According to r2SCAN+rVV10, Cs2Tl2HgSe4 (P-1) has an EFG tensor eigenvalue Vzz for Cs of -4.49 ×10²¹ V/m², an electric field gradient asymmetry η at the cesium nucleus of 0.20, a magnitude of CQ(Cs) of 0.372 MHz, a maximum cesium nuclear quadrupole resonance (NQR) frequency of 0.079 MHz, an EFG tensor eigenvalue Vzz for Tl of -19.3 ×10²¹ V/m² and an electric field gradient asymmetry η at the thallium nucleus of 0.82.